{"compound": "Na3GaO2(O2)", "space_group": "#2", "system": "(100) slab", "method": "r²SCAN", "surface energy [J m-2]": 0.43}
{"compound": "Ti3Os2SnO", "space_group": "#227", "system": "(110) slab", "method": "r²SCAN", "surface energy [J m-2]": 1.74}
{"compound": "AcThB4C2", "space_group": "R-3m", "system": "(11-26) surface", "method": "r²SCAN", "surface energy [J m-2]": 1.43}
{"compound": "MnO", "space_group": "#119", "system": "(213) slab", "method": "r²SCAN", "remark": "may be polar", "surface energy [J m-2]": 1.23}
{"compound": "Hf4Ge3", "space_group": "I-43d", "system": "(110) surface", "method": "r²SCAN", "surface energy [J m-2]": 1.97}
{"compound": "Ag13Cu4Te3I15", "space_group": "#25", "system": "(110) slab", "method": "r²SCAN+rVV10", "surface energy [J m-2]": 0.24}
{"compound": "SbSI", "space_group": "#164", "system": "(10-10) slab", "method": "r²SCAN+D4", "surface energy [J m-2]": 0.17}
{"compound": "CoNi2", "space_group": "#71", "system": "(001) slab", "method": "r²SCAN", "surface energy [J m-2]": 2.56}
{"compound": "TlBa2InO5", "space_group": "Ima2", "system": "(010) surface", "method": "r²SCAN", "remark": "may be polar", "surface energy [J m-2]": 1.25}
{"compound": "In19AlSb4As16", "space_group": "#1", "system": "(1-13) slab", "method": "r²SCAN", "surface energy [J m-2]": 0.47}
{"compound": "Mn13Ge2I24", "space_group": "#163", "system": "(0001) slab", "method": "r²SCAN+U+rVV10", "surface energy [J m-2]": 0.13}
{"compound": "NbNi2Cu2", "space_group": "#63", "system": "(010) slab, spin-restricted", "method": "r²SCAN", "surface energy [J m-2]": 1.68}